Calculated properties

* α-quartz SiO₂(0001) with a geminal silanol density of 9.7 nm⁻², band of the O-H stretch of hydrogen-bonded OH bonded to Si (the higher in wavenumber of 2 such; one mode per cell) at the reacting site before the step O-H* + SiMe3(NMe2) → O-SiMe3* + HNMe2, cell area 1.4 nm²: r2SCAN+rVV10 mean bond distance of the stretching bonds 0.975 Å, bond-parallel Cartesian force constant k_∥ between the two bonded atoms 44.0 eV/Å², hydrogen-bonded H···O separation 2.03 Å
* gaseous InMe(vinyl), name: methyl(vinyl)indium: G0W0@ωB97X-D3(BJ)//ωB97X-D3(BJ) (remark: not checked against measurements) electron binding energy of occupied level 7, numbered downward from the highest with degenerate levels taken together 13.8 eV, electron binding energy of occupied level 8, numbered downward from the highest with degenerate levels taken together 14.0 eV, electron binding energy of occupied level 9, numbered downward from the highest with degenerate levels taken together 15.5 eV, electron binding energy of occupied level 10, numbered downward from the highest with degenerate levels taken together 18.5 eV, electron binding energy of occupied level 11, numbered downward from the highest with degenerate levels taken together 18.6 eV, electron binding energy of occupied level 12, numbered downward from the highest with degenerate levels taken together 21.6 eV
* amorphous InGaZnO4 of low density (5.24 g/cm³), O atom (neighbours Ga at 1.75 Å (which has 4 O), Zn at 1.90 Å (4 O), In at 2.16 Å (4 O); 3.3 Å from the defect) at an O vacancy with one H 2.5 Å away (charge -1; as H on metal; the missing O was bonded to 2 In and 2 Zn; the metals nearest to the vacant site are In at 1.7 Å, Zn at 1.8 Å, In at 2.1 Å, Zn at 2.3 Å and Ga at 3.4 Å): DFT-r2SCAN (remark: not checked against measurements; a learned potential made the glass; it may ionize in a larger cell; metals trap two of the electrons, and in HSE06 such forms are almost never as stable as charge +1; without the cell's charged background, about 0.2 eV higher per unit of positive charge; with the core hole its sign may differ) initial-state contribution to the O 1s binding energy shift from the average over O atoms in the defect-free film -0.53 eV, initial-state O 1s core-level binding energy shift relative to the same atom in the defect-free structure -0.47 eV
* hafnium metal [P6₃/mmc], migration of the beryllium interstitial: DFT-r2SCAN (remark: this method missed its lab check) maximum saddle-point energy along the path, referenced to the guest atom on a substitutional site 1.72 eV
* unsupported 8-cation-layer ZrO₂ (-101) slab cleaved from the monoclinic P21/c phase, with 4 adsorbed H₂O per face in a 35 Å² surface unit cell: one-shot HSE06 on r2SCAN+rVV10 orbitals and geometries (remark: not checked against measurements) relative energy ΔE taking the bulk m-phase (P21/c) and isolated H₂O at 0 K as zero -124.0 meV per cation
* gas-phase reaction Mo(CO)5 + SiF(OH)(OSiH3)2 → MoH(OSiF(OSiH3)2)(CO)5, second reactant: a molecular model of a silanol beside a fluoride; surface modeled: silica: r2SCAN-D4//ωB97X-D3(BJ) (remark: not checked against measurements; the path may end in a higher isomer of the product) Δ_rH(298 K) -12.9 kJ mol⁻¹
* a-In-Ga-O (cation ratio In:Ga = 1:5), O atom (bonded to 1 In and 2 Ga at 1.89 to 2.18 Å), quenched structure 4, no defects: DFT-r2SCAN (remark: such values missed their lab check; a learned potential made the glass) ¹⁷O C_Q 5.08 MHz, η_Q 0.59
* a-In-Zn-O (cation ratio In:Zn = 1:2), H atom (neighbours Zn at 1.67 Å (which has 3 O), Zn at 1.70 Å (3 O); nearest O at 2.61 and 2.81 Å) at an O vacancy holding one H (charge +1; as H on metal; the missing O was bonded to 1 In and 3 Zn; nearest metals Zn at 1.9 Å, Zn at 2.0 Å, In at 2.3 Å, Zn at 2.6 Å and Zn at 3.4 Å): LAK on r2SCAN geometries (remark: such values missed their lab check, which had only other elements; a learned potential made the glass) quadrupolar coupling C_Q(²H) 0.058 MHz, η_Q 0.38
* reaction Ni(CH3C(O)CHC(CH2)O)(acac)* → Ni(acac)* + CH3C(O)CHC(CH2)O* on Al-terminated Ni2Al3(10-11), acac: acetylacetonate: harmonic transition-state theory on RPBE//rev-vdW-DF2 (remark: the barrier may be far too high, as the path may not begin at the reactant's lowest pose) decadic logarithm of the forward rate coefficient in s⁻¹ at 200 °C 4.6, decadic logarithm of the forward rate coefficient in s⁻¹ at 300 °C 6.1, decadic logarithm of the forward rate coefficient in s⁻¹ at 400 °C 7.1, base-10 logarithm of the per-site reverse rate constant in s⁻¹ at 300 °C and unit coverages -6.4
* the gas-phase abstraction Si(CH3)3(N(CH3)2) + NH2 → Si(CH3)3(N(CH2)(CH3)) + NH3: ωB97X-D3(BJ) C–H bond distance (reacting bond, first reactant) 1.10 Å, C-H Mayer BO (reacting bond, reactant 1) 0.96, Hirshfeld atomic charge of the carbon at the reaction centre in the first reactant -0.07 e
* a-In-Zn-O (cation ratio In:Zn = 1:3), Zn atom (bonded to 4 O; 3.88 Å from the defect) at an O vacancy holding one H (charge -1; as H on metal; the missing O was bonded to 1 In and 3 Zn; nearest metals Zn at 1.5 Å, Zn at 1.9 Å, In at 2.2 Å, Zn at 2.7 Å and Zn at 2.9 Å): DFT-r2SCAN (remark: not checked against measurements; a learned potential made the glass; it may ionize in a larger cell; metals trap two of the electrons, and in HSE06 such forms are almost never as stable as charge +1; without the cell's charged background, about 0.2 eV higher per unit of positive charge; with the core hole its sign may differ) initial-state contribution to the Zn 1s binding energy shift from the average over Zn atoms in the defect-free film -0.26 eV, initial-state Zn 1s core-level binding energy shift relative to the same atom in the defect-free structure 0.04 eV
* fluorinated α-Al2O3(0001), with 15.3 bridging F per nm², then modified (O replaced by 2 F: 1.5 per nm²), recoil ejection of AlF2 from the surface, 11.42 eV center-of-mass recoil of AlF₂ along the outward normal, with its Al atom 1.10 Å below the highest atom and 3 Al-F bonds to the substrate, cell area 1.37 nm², T = 0 K, one trajectory: r2SCAN molecular dynamics sphere-integrated magnetic moment on the AlF₂ fragment after 94.11 fs 0.09 Bohr magnetons
* Nb(110) slab, initially bare, with O surface coverage of 1.1 atoms per square nanometre, reaction H2O(g) → O(surface) + H2(g), 0.92 nm² surface cell: RPBE//r2SCAN+rVV10 (remark: r2SCAN+rVV10 missed its lab check) average ΔE of reaction over the coverage range from zero to the present coverage -2.06 eV
* gas-phase ligand-exchange reaction ReF₆ + AlH(CH₃)₂ → ReHF₅ + Al(CH₃)₂F: r2SCAN-D4//ωB97X-D3(BJ) (remark: not checked against measurements; strong spin-orbit coupling is left out) Δ_rH(298 K) -94.2 kJ mol⁻¹
* Co [Fm-3m], Ti-Ti pair (Ti on Co's site), 108-site supercell, 3.44 Å apart, on lattice sites 3.51 Å apart, sharing 4 host neighbours, parallel moments: DFT-r2SCAN relaxation volume difference ΔΩ_rel (pair minus sum of isolated defects) -0.4 Å^3, largest shift in position of any host atom 0.09 Å, Bader charge on Ti 1.32 e, closest Ti-Co contact 2.52 Å, off-center displacement of Ti 0.04 Å
* the gas-phase ligand exchange MoCp2Cl2 + AlCl3 → MoCpCl3 + AlCpCl2: r2SCAN-D4//ωB97X-D3(BJ) (remark: not checked against measurements; spin-contaminated) singlet TS enthalpy at 298 K with respect to the isolated reactants (step 2 of 2) 59.8 kJ mol⁻¹
* Cu_Mo substitutional defect at the (114) symmetric [1-10]-tilt grain boundary in C11b MoSi₂, areal solute density 1/0.81 nm⁻²: DFT-PBEsol (remark: not checked against measurements) energy of the solute at its most stable segregation site minus that on a substitutional site in bulk MoSi₂ -1.65 eV
* a-Ga-Zn-O (cation ratio Ga:Zn = 5:1), Ga atom (with a share of the trapped electrons; neighbours O at 1.83, 1.87 and 1.89 Å; nearest metal Ga at 2.32 Å; 4.73 Å from the defect) at an O vacancy holding one H (charge -1; as H on metal; the missing O was bonded to 3 Ga; nearest metals Ga at 1.8 Å, Ga at 1.8 Å, Ga at 2.5 Å, Ga at 3.4 Å and Ga at 3.7 Å): HSE06 ΔSCF on r2SCAN geometries (remark: not checked against measurements; a learned potential made the glass; metals trap two of the electrons; without the cell's charged background, about 0.2 eV higher per unit of positive charge) E_B(Ga 2p) − ⟨E_B(Ga 2p, defect-free film)⟩ -1.19 eV
* gaseous VH, name: vanadium monohydride: binary-encounter-Bethe (BEB) theory on G0W0 levels//ωB97X-D3(BJ) (remark: not checked against measurements) Maxwellian electron-impact ionization rate coefficient at T_e = 2 eV 8.2e-16 m³/s, Maxwellian electron-impact ionization rate coefficient at T_e = 3 eV 4.1e-15 m³/s, Maxwellian electron-impact ionization rate coefficient at T_e = 5 eV 1.7e-14 m³/s, Maxwellian electron-impact ionization rate coefficient at T_e = 10 eV 6e-14 m³/s
* monoclinic HfO2 [P21/c], Ca on Hf's site next to Ta on Hf's site, charge 0, spin 1/2, about C1 symmetry, nucleus: O with 1 O at 2.12 Å and 4 Hf at 2.21 to 2.36 Å, 2.12 Å from the atom with the most spin: DD-PBE0 on HSE06 geometries (remark: this charge is never the stable one) isotropic hyperfine parameter a for ¹⁷O -68.3 MHz, A_dip(¹⁷O) (A∥ = A_iso + 2A_dip) -60.3 MHz, ¹⁷O quadrupole coupling constant -5.77 MHz, Voronoi spin population of the atom 0.368 electrons
* (000-1)-oriented 4H-SiC with all top-layer C atoms capped 1:1 by H, O atom (in HO2; bonded to O, and to C of the surface) of reacted O2 (turned into HO2 (with H from the slab, on C)), surface concentration Γ = 1.02 nm⁻²: r2SCAN on r2SCAN+rVV10 geometries (remark: other products may be lower) Bader atomic charge q(O) in the electronic ground state -0.60 e
* Y₂O₃ in non-crystalline form, reaction Y-O + NH3 → Y-NH2 + H-O of one molecule with one Y-O bond, at the first-order saddle point, one 2.21 Å Y–O bond taken as typical, attacked Y bonded to 6 O, leaving O to 4 Y angled at 94°, 106°, 132° from the bond: r2SCAN+rVV10 (remark: a learned potential made the glass; other bonds change too; the highest of 2 saddles; the attacked bond doesn't fully break) attacked-Y Bader charge 2.16 e, atoms-in-molecules (AIM) net charge of the leaving oxygen -1.38 e, partial charge (Bader) on the molecule's N -1.51 e, AIM charge on the hydrogen atom being transferred 0.57 e
* gas-phase ion-pair formation e⁻ + HfH(NMe2) → HfH⁻ + NMe2⁺ (rearranged) + e⁻: CCSD(T)//ωB97X-D3(BJ) (remark: not checked against measurements; the spin-orbit correction may lower a closed shell slightly too much) 0 K thermochemical limit for the reaction 9.60 eV
* adsorbed platinum cluster of 4 atoms on clean NiAl(110), most stable isomer lying flat on the surface: r2SCAN+rVV10 shortest Pt-Pt distance in the cluster 2.68 Å, nearest-neighbour distance to surface Al 2.39 Å, Bader net charge on the supported cluster (positive = electron-deficient) -4.24 e, total Hirshfeld spin moment of the cluster 0.0 Bohr magnetons, cluster–support adhesion energy, E_adh (gas-phase cluster fixed in the adsorbed geometry as reference, positive for binding) 15.03 eV